ordered Cs0.25Rb0.75Au(10-10) slab (space group R-3m), 8.3 Å thick layer | PBEsol | ionisation energy: 3.43 eV
Sn2Se3 (space group R-3c), (10-11) surface, 5.8 Å film | r²SCAN | ionisation energy: 5.23 eV
InAl3P2As2(11-20) slab (space group R3m), 6.0 Å thick layer | rev-vdW-DF2 | ionisation energy: 5.44 eV
VCdI4 (space group C2/m), sheet, 2 layers | LDA | ionisation energy: 4.76 eV
FrCuO(1 0 0) slab (space group Cmcm), 9.1 Å thick layer | HISS+SOC | ionisation energy: 3.44 eV
Pb2SnS2Se(10-10) slab (space group P-3m1), 10.9 Å thick layer | r2SCAN+rVV10 | ionisation energy: 4.86 eV
MgSi2O5 (space group Cmcm), (001) surface, 9.6 Å film | MS0 | ionisation energy: 7.48 eV
Pb3Sn3S2Se4(10-10) slab (space group P-3m1), 7.3 Å thick layer | LDA | ionisation energy: 5.17 eV
CsHO(1 0 0) slab (space group Pnma), 8.8 Å thick layer | HISS | ionisation energy: 5.19 eV
BeZn4S5(11-20) slab (space group R3m), 7.4 Å thick layer | HISS | ionisation energy: 7.25 eV
Mg2HgZnSe4(1 0 0) slab (space group I-42m), 11.9 Å thick layer | HSEsol | ionisation energy: 6.13 eV
Al3PAs2(1 1 0) slab (space group Cmc2_1), 11.9 Å thick layer | HSE12 | ionisation energy: 6.16 eV
Na2PtS2 (space group Cmc21), (100) surface, 5.3 Å film | HISS (remark: doubtful: the k-mesh, or the interpolation on it, may be too coarse) | ionisation energy: 4.93 eV
SrGeOSe2(1 0 0) slab (space group P2_12_12_1), 9.3 Å thick layer | r2SCAN+rVV10 | ionisation energy: 5.59 eV
BaTiO3(1 0 0) slab (space group C2/m), 12.9 Å thick layer | r2SCAN+D3(BJ)-ATM | ionisation energy: 5.28 eV
Ba2ThCu2Se5(0 1 0) slab (space group C2/m), 6.3 Å thick layer | PBEsol | ionisation energy: 3.75 eV
LiCaSb(0 0 1) slab (space group Pnma), 12.3 Å thick layer | r²SCAN | ionisation energy: 2.91 eV
Cs2CaCd2S4 (space group C2/m), (010) surface, 4.2 Å film | LDA | ionisation energy: 4.57 eV
CuC4N2H4Cl2, point defect C_{N} (q = 0) in a sheet, 26-atom supercell | HSE06 | ionisation energy: 7.01 eV
ordered AlP0.2Sb0.8(1 0 0) slab (space group I-4), 14.2 Å thick layer | r²SCAN | ionisation energy: 4.83 eV
Cd4SnS5 (space group I4/mmm), (100) surface, 7.7 Å film | PBEsol | ionisation energy: 4.95 eV
Cd3Hg2STe4 (space group P1), (010) surface, 4.5 Å film | r²SCAN | ionisation energy: 5.56 eV
AgCl(1 1 0) slab (space group P4_2/mnm), 12.5 Å thick layer | HISS (remark: doubtful: the cells may differ in a second way, such as a distortion that only some of them made, so their differences needn't come from the stated change) | ionisation energy: 7.75 eV [lab value: AgCl (Fm-3m): ionisation energy 6 eV (photoemission threshold)]
BeHgS2 (space group Pmn21), (100) surface, 3.7 Å film | PBEsol | ionisation energy: 6.34 eV